Simulation summary

crystal  space group  system  functional  remark  result
TiO2-terminated tetragonal SrTiO3 (001), originally clean, after adsorbing 7.4 HF per square nanometre  -  surface area of 1.21 nm² per cell  r²SCAN+rVV10  a rebuilt layer, which a real surface needn't reach; from a provisional projection  ICOHP(H-O), mean for added H bonded to 1 O -9.16 eV; average H–O ICOBI of added H atoms coordinated to 1 O 0.75
Ta  Im-3m, No. 229  Pd interstitial (Pd(i))  RPBE on r²SCAN geometries  not checked against measurements  Pd defect formation energy (reference: elemental bulk Pd) 3.27 eV
wurtzite AlN  P63mc  Ti on Al's site next to Zr on Al's site, charge +1, spin 1/2, about Cs symmetry, nucleus: Zr with 5 N at 2.03 to 2.87 Å, part of the defect, 3.12 Å from the atom with the most spin  PBEsol on HSE06 geometries  -  local spin population from Voronoi analysis 0.103 electrons
adsorbate-free rutile-type GeO2(110)  -  ordered monolayer of the phosphonic acid C6H7O3P (R-PO(OH)2 → RPO3H* + H*, R = phenyl, H* on a surface anion), coverage 3.74 molecules nm⁻², 2 per surface cell  rev-vdW-DF2  this kind of calculation missed its lab check; sensitive to the slab's thickness; a proton has passed between the heads, so the equation gives their average form  monolayer height, measured from the uncoated surface's highest atom to the molecules' highest atom with H omitted 5.5 Å